First-principles data

We ran DFT (PBEsol) on K4HgSb2 (#166) and found that its bulk modulus B0 is 13 GPa. We ran PET-OMat-S (machine-learned potential) on CsNa2Au3 (#123) and found that its bulk modulus B0 is 19 GPa. We ran hybrid DFT (HSE06) on Ba2Sb2O5 (#14) and found that its bulk modulus B0 is 38 GPa. When Zr3TiNb2N6 (#12) is calculated with DFT (PBEsol), the bulk modulus B0 is 290 GPa. When CaFe2Al3 (#123) is calculated with DFT (PBEsol) (remark: doubtful: it relaxed to a cell whose proportions differ from the given one's by over 8%), the bulk modulus B0 is 104 GPa. When ordered Sn0.5Ge2.5N4 (#6) is calculated with PET-OMAD-S+D3(BJ) (machine-learned potential), the bulk modulus B0 is 133 GPa. We ran DFT (PBEsol) on Y4AsSbBi2 (P2/m) and found that its bulk modulus B0 is 66 GPa. When CaLu2O4 (#227) is calculated with DFT (PBEsol), the bulk modulus B0 is 128 GPa.